Computed values

crystal  space group  method  atomic volume [Å³/atom]
Na<sub>2</sub>Sr<sub>2</sub>TeS<sub>4</sub>  C2/m  DFT (r2SCAN)  27
BaSrNb<sub>2</sub>O<sub>7</sub>  Cmc2<sub>1</sub>  DFT (r2SCAN)  14